Computed values

## Cs4RbCuO2Se (space group P4/mmm), K substituting for Rb, 1 in 4
r²SCANh results
calculated widest gap near the Fermi level: 1.816 eV
calculated gap between filled and empty levels: 1.816 eV

## Zr4C3O (space group Cmmm)
r²SCAN results
lattice constant a: 6.643 Å
lattice constant b: 9.349 Å
lattice constant c: 3.306 Å

## Zn3Ca2Sr2 (10-11) surface (space group R-3m), film thickness 8.9 Å
HSE12 results
remark: doubtful: it includes the strain energy of another functional's geometry
surface energy: 0.6 J/m²

## Ga4NiPd3 (space group R3)
HSE results
energy of formation: -0.7 eV per atom

## lanthanum copper oxytelluride (space group P4/nmm), neutral tellurium-site vacancy, 32-atom supercell, referenced to the pure elements
r²SCAN results
defect formation energy: 2.6 eV

## Y6BS5 (space group C2/m)
SevenNet-l3i5 (machine-learned potential) results
lowest optical phonon at the zone centre (negative if imaginary): 104.5 cm⁻¹

## Ga2BaTe4 (space group Cccm)
r²SCAN results
volume: 36 Å³ per atom

## Zn4P6N12S (space group I-43m)
r²SCAN results
lattice constant a: 8.177 Å
lab value: a = 8.204 Å (cubic)

## TlCO2H, (001) surface slab, ~9 Å thick
MS0 results
calculated smallest direct gap: 3.261 eV

## GaInCuAgSe4 (space group I-4), indium-site zinc, sublattice concentration 1/4
PET-OMAD-S (machine-learned potential) results
substitution energy: 0.0 eV

## Ga3AlTe2SSe (space group Cm)
rev-vdW-DF2 results
density: 4.589 g/cm³
mean distance to the nearest neighbour: 2.488 Å
lattice constant a: 33.79 Å
lattice constant b: 3.906 Å
lattice constant c: 6.730 Å
β of the conventional cell: 101.0 °

## CdCaPH (space group P63mc)
HSE results
calculated band gap: 1.9 eV

## InWTi2 (space group P4/mmm), neutral antisite tungsten on the indium sublattice, 32-atom supercell, referenced to the pure elements
r²SCAN results
defect formation energy: 1.5 eV

## ZrTi2Te6 (space group P-31m)
r²SCAN+rVV10 results
energy of formation: -0.9 eV per atom

## Ni7Ca3SiGe (space group R3m)
TM results
density of states within about 0.4 eV of the Fermi level: 0.584 states/eV per atom

## Ga3Co6Fe (010) surface (space group P21/m), film thickness 8.0 Å
GGA-PBEsol results
surface energy: 2.0 J/m²